the reaction CHCCHCC* → CHCCHC* + C* on Ir(100)
functional: rev-vdW-DF2
remark: this method missed its lab check
activation energy (E$_a$) relative to the adsorbed reactant state: 1.21 eV

IM2 (aqueous Ti–O cleavage by HF$_2$⁻, Ti(OH)$_3$-OTi(OH)$_3$ cluster model of TiO$_2$), 4 further explicit waters, etchant at 1 mol/L, a path on which the metal first binds the new group; at this point: with the bond whole and a new group other than water on the metal
functional: ωB97M-V/SMD//B3LYP-D4
Ti(central)–O(leaving) Wiberg index: 1.26
central Ti atomic charge (IAO): 1.51 e
IAO charge on the leaving O: -0.72 e